Q: What does HSE06 + SOC give for the junction between InxGa1−xSb (x = 0.4375) and InxAl1−xSb (x = 0.3125) grown on In0.375Al0.625Sb(001)?
A: The band offset CBM(In0.3125Al0.6875Sb) − CBM(In0.4375Ga0.5625Sb) is 0.786 eV, the band offset VBM(In0.4375Ga0.5625Sb) − VBM(In0.3125Al0.6875Sb) is 0.288 eV, the calculated bandgap of In0.4375Ga0.5625Sb is 0.227 eV and the calculated bandgap of In0.3125Al0.6875Sb is 1.30 eV.

Task: estimate the r2SCAN+rVV10 result for the rutile-structured TiO2(100)–Sb(0001) interface.
Answer: interface distance d_int 2.89 Å

Task: estimate the r2SCAN+rVV10 with HSE06 band edges result for a cubic Ir(111) contact on trigonal SrMg2Sb2(0001) (remark: this method failed a lab check: a barrier's change between two metals on one substrate).
Answer: n-type SBH 0.269 eV and p-type SBH 1.03 eV

Q: What does r2SCAN+rVV10 with HSE06 band edges give for rhombohedral KYS2(10-11) on top of hexagonal MoTe2(0001), fit 2?
A: The band offset VBM(KYS2) − VBM(MoTe2) is -0.789 eV and the band offset CBM(KYS2) − CBM(MoTe2) is 1.25 eV.